Li2NiGe3O8 (P4332); Boltzmann equation in r2SCAN+U (remark: without scattering by spins); lattice thermal conductivity anisotropy κ_max/κ_min at 300 K (r2SCAN+U, BTE): 1.00; κ_lat along the lowest-conductivity axis (T = 300 K, BTE, r²SCAN+U): 14.94 W/mK; r2SCAN+U direction-averaged lattice thermal conductivity κL at 300 K: 14.94 W/mK
Y3VO6 (R-3); Boltzmann equation in r2SCAN+U (remark: without scattering by spins); lattice thermal conductivity anisotropy κ_max/κ_min at 300 K (r2SCAN+U, BTE): 1.06; κ_lat along the lowest-conductivity axis (T = 300 K, BTE, r²SCAN+U): 4.34 W/mK; r2SCAN+U direction-averaged lattice thermal conductivity κL at 300 K: 4.50 W/mK
NiMnO3 (R3c); Boltzmann equation in r2SCAN+U (remark: without scattering by spins); lattice thermal conductivity anisotropy κ_max/κ_min at 300 K (r2SCAN+U, BTE): 1.09; κ_lat along the lowest-conductivity axis (T = 300 K, BTE, r²SCAN+U): 25.99 W/mK; r2SCAN+U direction-averaged lattice thermal conductivity κL at 300 K: 26.7 W/mK
NiTaO4 (I41md); Boltzmann equation in r2SCAN+U (remark: without scattering by spins); lattice thermal conductivity anisotropy κ_max/κ_min at 300 K (r2SCAN+U, BTE): 1.30; κ_lat along the lowest-conductivity axis (T = 300 K, BTE, r²SCAN+U): 7.71 W/mK; r2SCAN+U direction-averaged lattice thermal conductivity κL at 300 K: 8.50 W/mK
Cu8ZnCoTa6O24 (R-3); Boltzmann equation in r2SCAN+U (remark: without scattering by spins); lattice thermal conductivity anisotropy κ_max/κ_min at 300 K (r2SCAN+U, BTE): 1.09; κ_lat along the lowest-conductivity axis (T = 300 K, BTE, r²SCAN+U): 2.11 W/mK; r2SCAN+U direction-averaged lattice thermal conductivity κL at 300 K: 2.17 W/mK
AlMoO4 (Cmmm); Boltzmann equation in r2SCAN+U (remark: without scattering by spins); lattice thermal conductivity anisotropy κ_max/κ_min at 300 K (r2SCAN+U, BTE): 1.31; κ_lat along the lowest-conductivity axis (T = 300 K, BTE, r²SCAN+U): 18.26 W/mK; average lattice thermal conductivity at 300 K from the Boltzmann transport equation with r2SCAN+U: 21.78 W/mK; average κ_lat (r2SCAN+U, 300 K, grain size 20 nm): 9.0 W/mK
WSi2O6 (C2/c); Boltzmann equation in r2SCAN+U (remark: without scattering by spins); lattice thermal conductivity anisotropy κ_max/κ_min at 300 K (r2SCAN+U, BTE): 1.89; κ_lat along the lowest-conductivity axis (T = 300 K, BTE, r²SCAN+U): 4.12 W/mK; average lattice thermal conductivity at 300 K from the Boltzmann transport equation with r2SCAN+U: 5.64 W/mK; average κ_lat (r2SCAN+U, 300 K, grain size 20 nm): 3.1 W/mK
Ni4Ta2O9 (P-3c1); Boltzmann equation in r2SCAN+U (remark: without scattering by spins); lattice thermal conductivity anisotropy κ_max/κ_min at 300 K (r2SCAN+U, BTE): 1.01; smallest principal value of the r2SCAN+U lattice thermal conductivity tensor at 300 K: 8.10 W/mK; average lattice thermal conductivity at 300 K from the Boltzmann transport equation with r2SCAN+U: 8.17 W/mK
BiMnGaO5 (Pbam); Boltzmann equation in r2SCAN+U (remark: without scattering by spins); lattice thermal conductivity anisotropy κ_max/κ_min at 300 K (r2SCAN+U, BTE): 1.29; κ_lat along the lowest-conductivity axis (T = 300 K, BTE, r²SCAN+U): 4.19 W/mK; r2SCAN+U direction-averaged lattice thermal conductivity κL at 300 K: 4.93 W/mK
Mg11NiO12 (P4/mmm); Boltzmann equation in r2SCAN+U (remark: without scattering by spins); lattice thermal conductivity anisotropy κ_max/κ_min at 300 K (r2SCAN+U, BTE): 1.20; κ_lat along the lowest-conductivity axis (T = 300 K, BTE, r²SCAN+U): 31.32 W/mK; average lattice thermal conductivity at 300 K from the Boltzmann transport equation with r2SCAN+U: 35.49 W/mK; average κ_lat (r2SCAN+U, 300 K, grain size 20 nm): 10.2 W/mK
MgNi4O8 (R-3m); Boltzmann equation in r2SCAN+U (remark: without scattering by spins); lattice thermal conductivity anisotropy κ_max/κ_min at 300 K (r2SCAN+U, BTE): 4.59; κ_lat along the lowest-conductivity axis (T = 300 K, BTE, r²SCAN+U): 9.68 W/mK; r2SCAN+U direction-averaged lattice thermal conductivity κL at 300 K: 32.9 W/mK
Ba2MnO4 (I4/mmm); Boltzmann equation in r2SCAN+U (remark: without scattering by spins); lattice thermal conductivity anisotropy κ_max/κ_min at 300 K (r2SCAN+U, BTE): 2.49; κ_lat along the lowest-conductivity axis (T = 300 K, BTE, r²SCAN+U): 2.98 W/mK; r2SCAN+U direction-averaged lattice thermal conductivity κL at 300 K: 5.95 W/mK